Calculated properties

GaAl₂B₆ [No. 166] | r2SCAN meta-GGA | crystal density 3.963 g/cm³ | average nearest-neighbor distance 1.961 angstrom | length of lattice vector a 5.226 angstrom | lattice constant c 10.02 angstrom | average bond length from Al to its 12 closest atoms 2.412 angstrom | average bond length from Ga to its 12 closest atoms 2.415 angstrom
hafnium oxide [No. 205] | r2SCAN meta-GGA | crystal density 10.18 g/cm³ | average nearest-neighbor distance 2.106 angstrom | length of lattice vector a 5.160 angstrom | mean bond length between the Hf site and its 6 nearest neighbours 2.106 angstrom; vs measured: HfO2 (tetragonal, P42/nmc): density = 10010 kg/m³
Zn₃CdSeTe₃ [No. 38] | r2SCAN meta-GGA | crystal density 5.570 g/cm³ | average nearest-neighbor distance 2.609 angstrom | length of lattice vector a 4.324 angstrom | unit-cell parameter b 8.665 angstrom | lattice constant c 12.26 angstrom | mean bond length between the Cd site and its 4 nearest neighbours 2.751 angstrom
BiCd₃I₃ [No. 6] | GGA-PBEsol | crystal density 5.249 g/cm³ | average nearest-neighbor distance 2.828 angstrom | length of lattice vector a 7.691 angstrom | unit-cell parameter b 4.801 angstrom | lattice constant c 7.956 angstrom | angle between the a and c axes of the conventional cell 93.29 °
CSi3 [P-6m2] | r2SCAN meta-GGA | crystal density 2.697 g/cm³ | average nearest-neighbor distance 2.028 angstrom | length of lattice vector a 3.421 angstrom | lattice constant c 11.69 angstrom | mean bond length between the C site and its 4 nearest neighbours 2.019 angstrom
AgTaO3 [R-3c] | r2SCAN meta-GGA | crystal density 9.235 g/cm³ | average nearest-neighbor distance 2.080 angstrom | length of lattice vector a 5.522 angstrom | lattice constant c 13.76 angstrom | mean bond length between the Ag site and its 6 nearest neighbours 2.626 angstrom; vs measured: AgTaO3 (perovskite type): density = 9.244 g/cm³ (X-ray cell volume)
In₂HgCu₂Se₅ [No. 8] | r2SCAN meta-GGA | crystal density 6.196 g/cm³ | average nearest-neighbor distance 2.475 angstrom | length of lattice vector a 21.67 angstrom | unit-cell parameter b 4.162 angstrom | lattice constant c 5.874 angstrom | angle between the a and c axes of the conventional cell 105.6 °
NaGeSb [No. 156] | r2SCAN meta-GGA | crystal density 4.337 g/cm³ | average nearest-neighbor distance 2.850 angstrom | length of lattice vector a 4.040 angstrom | lattice constant c 5.889 angstrom | mean bond length between the Na site and its 6 nearest neighbours 3.254 angstrom
scandium tantalate [No. 88] | r2SCAN meta-GGA | crystal density 7.376 g/cm³ | average nearest-neighbor distance 1.935 angstrom | length of lattice vector a 4.993 angstrom | lattice constant c 10.47 angstrom | mean bond length between the Sc site and its 8 nearest neighbours 2.226 angstrom
Hg₈Ca₃Sr [No. 8] | GGA-PBEsol | crystal density 10.00 g/cm³ | average nearest-neighbor distance 2.994 angstrom | length of lattice vector a 9.853 angstrom | unit-cell parameter b 7.172 angstrom | lattice constant c 9.834 angstrom | angle between the a and c axes of the conventional cell 120.0 °
Sr₄Te₃S [No. 221] | r2SCAN meta-GGA | crystal density 4.480 g/cm³ | average nearest-neighbor distance 3.285 angstrom | length of lattice vector a 6.571 angstrom | average bond length from S to its 6 closest atoms 3.285 angstrom | average bond length from Te to its 6 closest atoms 3.285 angstrom
SrNa₂SiO₄ [No. 121] | HSE06 hybrid DFT | crystal density 3.552 g/cm³ | average nearest-neighbor distance 1.922 angstrom | length of lattice vector a 5.680 angstrom | lattice constant c 6.541 angstrom | mean bond length between the Na site and its 4 nearest neighbours 2.225 angstrom
Zn₂Be₃Te₅ [No. 160] | r2SCAN meta-GGA | crystal density 5.282 g/cm³ | average nearest-neighbor distance 2.496 angstrom | length of lattice vector a 4.132 angstrom | lattice constant c 50.76 angstrom | mean bond length between the Te site and its 4 nearest neighbours 2.535 angstrom
NiLiTe₂ [No. 166] | r2SCAN meta-GGA | crystal density 6.179 g/cm³ | average nearest-neighbor distance 2.709 angstrom | length of lattice vector a 3.806 angstrom | mean bond length between the Li site and its 6 nearest neighbours 2.980 angstrom
Pt₂TaMg [No. 123] | r2SCAN meta-GGA | crystal density 15.63 g/cm³ | average nearest-neighbor distance 2.778 angstrom | length of lattice vector a 2.880 angstrom | lattice constant c 7.622 angstrom | mean bond length between the Pt site and its 14 nearest neighbours 2.961 angstrom
Nb2CoAl8 [P4/mmm] | r2SCAN meta-GGA | crystal density 4.525 g/cm³ | average nearest-neighbor distance 2.616 angstrom | length of lattice vector a 4.019 angstrom | lattice constant c 10.47 angstrom | mean bond length between the Nb site and its 12 nearest neighbours 2.823 angstrom
bismuth [No. 139] | GGA-PBEsol | crystal density 11.49 g/cm³ | average nearest-neighbor distance 3.403 angstrom | length of lattice vector a 3.403 angstrom | lattice constant c 5.215 angstrom | mean bond length between the Bi site and its 12 nearest neighbours 3.500 angstrom; vs measured: Bi (phase not stated): density = 9.8 g/cm³ (solid phase)
AgZn2InSe4 [I-42m] | r2SCAN meta-GGA | crystal density 5.501 g/cm³ | average nearest-neighbor distance 2.508 angstrom | length of lattice vector a 5.864 angstrom | lattice constant c 11.75 angstrom | mean bond length between the Zn site and its 4 nearest neighbours 2.473 angstrom
Pt₃Fe [No. 139] | r2SCAN meta-GGA | crystal density 18.09 g/cm³ | average nearest-neighbor distance 2.748 angstrom | length of lattice vector a 3.896 angstrom | lattice constant c 7.753 angstrom | mean bond length between the Pt site and its 12 nearest neighbours 2.750 angstrom; vs measured: Pt3Fe (isoferroplatinum, Pm-3m): density = 18.41 g/cm³ (calculated from X-ray cell)
KCsH₂Br₄ [No. 97] | HSE06 hybrid DFT | crystal density 3.103 g/cm³ | average nearest-neighbor distance 2.191 angstrom | length of lattice vector a 7.656 angstrom | lattice constant c 9.014 angstrom | average distance from the Br site to its first coordination shell 1.700 angstrom
AlGaNSb [No. 26] | r2SCAN meta-GGA | crystal density 5.261 g/cm³ | average nearest-neighbor distance 2.131 angstrom | length of lattice vector a 3.685 angstrom | unit-cell parameter b 6.575 angstrom | lattice constant c 6.057 angstrom | mean bond length between the N site and its 4 nearest neighbours 1.998 angstrom
AgGa [P-6m2] | r2SCAN meta-GGA | crystal density 8.683 g/cm³ | length of lattice vector a 2.973 angstrom | mean bond length between the Ag site and its 12 nearest neighbours 2.889 angstrom
AlHF₂ [No. 15] | r2SCAN meta-GGA | crystal density 2.699 g/cm³ | average nearest-neighbor distance 1.741 angstrom | length of lattice vector a 8.107 angstrom | unit-cell parameter b 4.933 angstrom | lattice constant c 5.035 angstrom | angle between the a and c axes of the conventional cell 126.2 °
CaAgN [P42/mmc] | r2SCAN meta-GGA | crystal density 5.120 g/cm³ | average nearest-neighbor distance 2.198 angstrom | length of lattice vector a 4.009 angstrom | lattice constant c 6.537 angstrom | mean bond length between the Ag site and its 2 nearest neighbours 2.004 angstrom
AlLiNa₂I₄ [No. 139] | HSE06 hybrid DFT | crystal density 3.677 g/cm³ | average nearest-neighbor distance 3.101 angstrom | length of lattice vector a 6.460 angstrom | lattice constant c 12.71 angstrom | mean bond length between the Al site and its 6 nearest neighbours 3.288 angstrom
Sr2BiO2 [I4/mmm] | r2SCAN meta-GGA | crystal density 5.858 g/cm³ | average nearest-neighbor distance 2.668 angstrom | length of lattice vector a 4.430 angstrom | lattice constant c 12.02 angstrom | mean bond length between the O site and its 4 nearest neighbours 2.402 angstrom
alpha-Sn [Fd-3m], -3% uniaxial strain along [110] | r2SCAN meta-GGA | crystal density 5.646 g/cm³ | average nearest-neighbor distance 2.823 angstrom | minimum distance from Sn to its nearest neighbors 2.823 angstrom | d_max from Sn to its first coordination shell 2.840 angstrom | mean ε_trans 0.802 %; vs measured: unstrained Sn (α (gray tin, diamond cubic), Fd-3m): density = 5.77 g/cm³
MgAg2SiSe2S2 [Pc] | GGA-PBEsol | crystal density 4.500 g/cm³ | average nearest-neighbor distance 2.305 angstrom | length of lattice vector a 6.647 angstrom | unit-cell parameter b 7.008 angstrom | lattice constant c 10.19 angstrom | angle between the a and c axes of the conventional cell 130.3 °
CuZr₂B₂ [No. 65] | r2SCAN meta-GGA | crystal density 6.731 g/cm³ | average nearest-neighbor distance 2.221 angstrom | length of lattice vector a 3.162 angstrom | unit-cell parameter b 11.89 angstrom | lattice constant c 3.513 angstrom | mean bond length between the Zr site and its 6 nearest neighbours 2.527 angstrom
GdLuO₄ [No. 8] | GGA-PBEsol | crystal density 8.711 g/cm³ | average nearest-neighbor distance 1.972 angstrom | length of lattice vector a 6.752 angstrom | unit-cell parameter b 3.685 angstrom | lattice constant c 6.106 angstrom | angle between the a and c axes of the conventional cell 96.14 °
Co₃BeTa₂ [No. 166] | r2SCAN meta-GGA | crystal density 12.64 g/cm³ | average nearest-neighbor distance 2.411 angstrom | length of lattice vector a 4.762 angstrom | lattice constant c 10.99 angstrom | mean bond length between the Co site and its 6 nearest neighbours 2.351 angstrom
lanthanum yttrium oxide [No. 148] | r2SCAN meta-GGA | crystal density 5.708 g/cm³ | average nearest-neighbor distance 2.280 angstrom | length of lattice vector a 5.987 angstrom | lattice constant c 15.51 angstrom | average bond length from Y to its 6 closest atoms 2.298 angstrom